Q: What does HLE16 give for Sn₂Cu₄Ba₂SeS₅Te₂ [No. 1]?
A: The average electron effective mass is 1.82 m_e.

Q: What does r2SCAN+D3(BJ)-ATM give for C6H6IP [P21/m] (at 1 GPa)?
A: The average electron effective mass is 1.15 m_e.

Task: estimate the LDA result for Cs2YScS4 [P-3m1].
Answer: average electron effective mass 0.57 m_e

Q: What does AK13 give for AsOF [No. 4] (+1% equibiaxial strain in (010))?
A: The average electron effective mass is 1.51 m_e.

Task: estimate the HSE06 result for YGdO₄ [No. 8] (remark: doubtful).
Answer: average electron effective mass 1.15 m_e

Task: estimate the r2SCAN result for HgMgS₂ [No. 156] (under 2 GPa).
Answer: average electron effective mass 0.16 m_e

Q: What does WC give for AlCsS₂ [No. 166]?
A: The average electron effective mass is 0.42 m_e.

Task: estimate the optPBE-vdW result for C₁₀HgMn₂O₁₀ [No. 2].
Answer: average electron effective mass 4.42 m_e

Q: What does r2SCAN give for SnTl₂F₆ [No. 225]?
A: The average electron effective mass is 0.64 m_e.

Q: What does HSE06 give for wolframite-type gallium tantalate?
A: The average electron effective mass is 0.85 m_e.

Task: estimate the HSE06+D3 result for C₁₄H₁₂N₂O₄ [No. 2] (remark: doubtful: the cell may not be fully relaxed).
Answer: average electron effective mass 2.58 m_e

Q: What does AK13 give for Li₁₂As₂BiP [No. 44] (uniaxial strain ∥ [010]: -2.4%)?
A: The average electron effective mass is 0.37 m_e.